Calculated properties

crystal, symmetry, method, DOS within ~0.2 eV of EF [states/eV per atom], ⟨vF⟩ [10⁵ m/s]
Sn2GeSi, R3m, PW91, 0.185, 4.870